First-principles data

[PBEsol] H-doped Σ5 (001) twist grain boundary of bcc Mo, 1.01 solute atoms per nm² (remark: the same calculation in r2SCAN missed its lab check): segregation energy from its most stable site in bulk Mo (negative if bound) (most stable site) = -0.97 eV